Computed values

| compound | space group | case | theory | computed energy gap [eV] | measured |
|---|---|---|---|---|---|
| KAuCdS2 | P2/c | - | r²SCAN+rVV10 | 2.35 | - |
| YLuHf₄C₃N₃ | P2/m | - | PBEsol | 0.00 | - |
| Pt₅Cu | Cmmm | (010) face, 11.6 Å slab | r2SCAN | 0.00 | - |
| CdGeO₃ | C2/c | (001) face, 5.3 Å slab | N12-SX | 3.13 | - |
| Cu₁₂Al₃Ge | Im3̄m | - | r2SCAN | 0.00 | - |
| FeIr₂Ni | I4̄m2 | - | r2SCAN | 0.00 | - |
| BaScCuSe₃ | P2₁/m | (010) face, 4.0 Å slab | HSEsol | 3.07 | - |
| Hg3STe2 | Imm2 | (100) surface, 4.5 Å film | optPBE-vdW | 1.16 | - |
| PtZnIn | F4̄3m | (110) face, 10.9 Å slab | r2SCAN | 0.00 | - |
| WPd₃Cu₂ | P4/mmm | (110) face, 7.8 Å slab | GAM | 0.00 | - |
| AlP | P42/mnm | (001) surface, 11.7 Å film | HSE06 | 2.56 | bulk AlP (F-43m): band gap 2.43 eV |
| In₂Ga₃PAs₄ | Imm2 | (100) face, 8.2 Å slab | HSE06 | 1.66 | - |
| GeSiO₄ | Pc | - | HSE06@PBE | 6.35 | - |
| TiPtSi₂ | Pmn2₁ | (100) face, 4.0 Å slab | HSE06 | 0.00 | - |
| Co2BiO6 | P-31m | - | PBEsol+DMFT | 0.00 | - |
| InAl4As4Sb | Cm | - | HSE06 | 1.30 | - |
| Fe₅Rh | C2/m | - | PBEsol+DMFT | 0.00 | - |
| NaGaO₂ | I4̄2d | (110) face, 7.3 Å slab | HSE06 | 4.03 | - |
| PtCu2Al | C2/m | (010) surface, 6.9 Å film | HSE06 | 0.00 | - |
| Ga₅Ge | Cmmm | (010) face, 17.9 Å slab | HISS | 0.00 | - |
| AlGa7B16 | P6/mmm | - | HSE06 | 0.00 | - |
| Sc₂Pd₂Ag | P4/mbm | - | SOGGA | 0.00 | - |
| SrSn2Te3 | P-3m1 | (11-20) surface, 9.0 Å film | HSE06 | 1.68 | - |
| β-As₂Te₃ | - | - | HSE06+D3 | 0.41 | As2Te3 (amorphous): optical gap 0.83 eV (298 K, Tauc gap) |